r²SCAN run on tetragonal (P42/nmc) Hf0.75Zr0.25O2 with Ga on 12.5% of the cation sites and compensating vacancies on 3.12% of the O sites, stress-free, one quasi-random Hf21Zr7Ga4O62 cell (remark: the same calculation in r2SCAN+rVV10 missed its lab check; the tetragonal cell is distorted, and is tetragonal only on average) finished: average low-frequency dielectric constant at constant strain = 26.4, smallest eigenvalue of the static ε_r tensor at zero strain change = 23.1, intermediate principal clamped static permittivity ε^S = 26.3, maximum principal static dielectric constant, strain-clamped = 30.0
LAK on r²SCAN geometries run on low-density a-InGaZnO4 (ρ = 4.75 g/cm³), O atom (bonded to 1 Ga and 2 Zn; 3.59 Å from the defect) at an O vacancy (charge 0; the missing O was bonded to 2 In and 1 Ga; nearest metals In at 1.5 Å, Ga at 1.7 Å, Zn at 2.5 Å, In at 2.7 Å and Ga at 3.0 Å) (remark: such values missed their lab check; a learned potential made the glass; includes a lasting rearrangement of the glass; the sign means little, as η is near 1) finished: C_Q (e²qQ/h) of ¹⁷O = 4.33 MHz
transition-state theory on r²SCAN+rVV10 with RPBE's prefactor run on single Co adatom on fcc Co(111) (remark: this method missed its lab check on barriers; only a scale, as the barrier is under 3 kT) finished: surface-diffusion hop rate per path, lowest-barrier direction, 25 °C = 4.4e+11 s⁻¹, surface-diffusion hop rate per path, lowest-barrier direction, 100 °C = 6.3e+11 s⁻¹, surface-diffusion hop rate per path, lowest-barrier direction, 250 °C = 9.5e+11 s⁻¹, surface-diffusion hop rate per path, lowest-barrier direction, 400 °C = 1.2e+12 s⁻¹
binary-encounter-Bethe (BEB) theory on G0W0 levels//ωB97X-D3(BJ) run on gaseous Si(CF3)Cl, name: chloro(trifluoromethyl)silicon (remark: this method missed its lab check) finished: maximum total ionisation cross section by electron impact = 11.1 Å²